Calculated properties

Crystal	Symmetry	System	Functional	Lowest optical phonon at the zone centre (negative if imaginary) [cm⁻¹]	Mean electronic relative permittivity	Long-wavelength refractive index (mean over directions)	Birefringence (extraordinary less ordinary index)
InCdGaF6	P312	+2.4% biaxial strain in the (0001) plane	PBEsol	53.03	2.857	1.690	-0.013
Ag2CaCl6Sn	R3	at the lattice parameters of Ag2PbSnCl6	r2SCAN	24.60	3.543	1.882	-0.067